DFT results

an isolated pair of neutral Ga and Ba atoms, lowest electronic state found, relative to the separate atoms by scalar-relativistic CCSD(T) (remark: not checked against measurements) -> V(r = 1.5 Å) 28.98 eV, V(r = 1.6 Å) 20.31 eV, V(r = 1.8 Å) 10.06 eV, V(r = 2 Å) 4.970 eV, V(r = 2.2 Å) 2.403 eV, V(r = 2.4 Å) 0.903 eV